DFT results

- AgSb$_2$Au (space group Cmmm), pressurized to 1.5 GPa: PBE volume 23 Å³ per atom